Simulation summary

r²SCAN predicts that Ga5ZnTi2 [Cmmm] has a lowest zone-center optical phonon frequency (negative if imaginary) of 68.04 1/cm.

r²SCAN gives RuO2 [P42/mnm] (+3% biaxial strain in the (110) plane, other dimensions held) a lowest zone-center optical phonon frequency (negative if imaginary) of 173.7 1/cm.

r²SCAN predicts that HfCdN2 [I-42d] (on the lattice of ZnHfN2) has a lowest zone-center optical phonon frequency (negative if imaginary) of 70.25 1/cm, a mean high-frequency relative permittivity of 6.300, an orientationally averaged refractive index in the long-wavelength limit of 2.510 and a birefringence (ne − no) of 0.082.

MACE-MPA-0 (machine-learned potential) predicts that Nb4B2SnTe [P-6m2] has a lowest zone-center optical phonon frequency (negative if imaginary) of 74.99 1/cm.

PBEsol predicts that indium sulphide [Imm2] (+2% uniaxial strain along [100], other dimensions held) has a lowest zone-center optical phonon frequency (negative if imaginary) of 41.27 1/cm.

PBEsol predicts that Hf2ZrGeO8 [I-42m] has a lowest zone-center optical phonon frequency (negative if imaginary) of 90.35 1/cm, a lattice thermal conductivity at 300 K, averaged over x, y and z of 3.145 W/mK, a 300 K lattice thermal conductivity (LTC) transverse to the c axis of 3.411 W/mK, a c-axis component of the lattice thermal conductivity tensor at 300 K of 2.614 W/mK and a lattice thermal conductivity (κxx + κyy + κzz)/3 at 300 K with one isotope per element of 3.155 W/mK.

LDA predicts that Pb3HgSe2Te2 [R3m] has a lowest zone-center optical phonon frequency (negative if imaginary) of 39.14 1/cm.

HSE06 predicts that HgLiRbF6 [P312] (on the lattice of KLiHgF6) has a lowest zone-center optical phonon frequency (negative if imaginary) of -725.0 1/cm.

r²SCAN predicts that Al4NbY [F-43m] has a lowest zone-center optical phonon frequency (negative if imaginary) of 138.6 1/cm.

MACE-MPA-0 (machine-learned potential) predicts that Pt3Si [Pm-3m] has a lowest zone-center optical phonon frequency (negative if imaginary) of -113.7 1/cm.

PBEsol predicts that Bi2SrBaNa2 [P-4m2] has a lowest zone-center optical phonon frequency (negative if imaginary) of 43.98 1/cm.

r²SCAN predicts that In3Ba3Ge2SbO14 [P321] has a lowest zone-center optical phonon frequency (negative if imaginary) of -47.63 1/cm, a mean high-frequency relative permittivity of 3.406, an orientationally averaged refractive index in the long-wavelength limit of 1.845 and a birefringence (ne − no) of 0.030.

PET-MAD-S 1.6 (machine-learned potential) predicts that CdLiKS2 [I-4m2] has a lowest zone-center optical phonon frequency (negative if imaginary) of 51.30 1/cm.

PBEsol gives SnTi2PbO6 [Amm2] (+1.2% biaxial strain in the (001) plane) a lowest zone-center optical phonon frequency (negative if imaginary) of 60.60 1/cm.

HSE06 gives B5N2As3 [Imm2] a lowest zone-center optical phonon frequency (negative if imaginary) of 156.0 1/cm.

PBEsol gives ScCsC2S6 [R-3] (on the lattice of CsAlC2S6) a lowest zone-center optical phonon frequency (negative if imaginary) of -56.13 1/cm.

r2SCAN+rVV10 gives Zn3Sn3Te5Se [Cm] a lowest zone-center optical phonon frequency (negative if imaginary) of 33.88 1/cm.

HSE06 predicts that InAlPSb [Pmm2] (on the lattice of InGaPSb) has a lowest zone-center optical phonon frequency (negative if imaginary) of 37.79 1/cm.

r²SCAN predicts that BaAg2Te2 [I4/mmm] has a lowest zone-center optical phonon frequency (negative if imaginary) of 48.06 1/cm.

PBEsol predicts that Al2InNAs2 [Imm2] has a lowest zone-center optical phonon frequency (negative if imaginary) of 92.71 1/cm.

r²SCAN gives SrLaNaSSe2 [Cmcm] a lowest zone-center optical phonon frequency (negative if imaginary) of 32.91 1/cm.

r2SCAN+D3(BJ) gives ZrSe2 [R3m] (on the lattice of MoSe2) a lowest zone-center optical phonon frequency (negative if imaginary) of 75.84 1/cm.

PBEsol predicts that W5V3 [P4/mmm] has a lowest zone-center optical phonon frequency (negative if imaginary) of 59.72 1/cm, an ab-plane electron-phonon resistivity at 300 K of 4.278 uOhm cm, a 300 K lattice-scattering resistivity along c of 5.275 uOhm cm, a λe-ph of 0.206 and an electronic mean free path ℓ at 300 K of 18.70 nm.

HSE06 gives Ag2Mg2Ca [I4/mmm] (+2% biaxial strain in the (100) plane, other dimensions held) a lowest zone-center optical phonon frequency (negative if imaginary) of 74.29 1/cm.

PBEsol predicts that NiV5 [Cmmm] (at 3 GPa) has a lowest zone-center optical phonon frequency (negative if imaginary) of 147.9 1/cm.

HSE06 predicts that CsY2RbS4 [P-6m2] has a lowest zone-center optical phonon frequency (negative if imaginary) of 44.28 1/cm.

LDA gives AlGaSeS [P3m1] a lowest zone-center optical phonon frequency (negative if imaginary) of 73.78 1/cm.

rVV10 gives Ca2AsPS6 [R3] (+0.5% biaxial strain in the (0001) plane) a lowest zone-center optical phonon frequency (negative if imaginary) of 42.33 1/cm.

HSE06 gives Bi2Ca3Ba3SbH3 [R32] a lowest zone-center optical phonon frequency (negative if imaginary) of 37.89 1/cm.

PET-OMat-S (machine-learned potential) predicts that GaNb2PbSb2 [P-4m2] has a lowest zone-center optical phonon frequency (negative if imaginary) of 72.32 1/cm.

HSE06 gives Ni2NbSi3 [P-4m2] a lowest zone-center optical phonon frequency (negative if imaginary) of 136.7 1/cm.

PET-OMAD-S (machine-learned potential) predicts that Al2Ga5InP8 [R3m] has a lowest zone-center optical phonon frequency (negative if imaginary) of 34.11 1/cm, a lattice thermal conductivity at 300 K, averaged over x, y and z of 28.38 W/mK, a 300 K lattice thermal conductivity (LTC) transverse to the c axis of 34.25 W/mK, a c-axis component of the lattice thermal conductivity tensor at 300 K of 16.64 W/mK and a lattice thermal conductivity (κxx + κyy + κzz)/3 at 300 K with one isotope per element of 29.13 W/mK.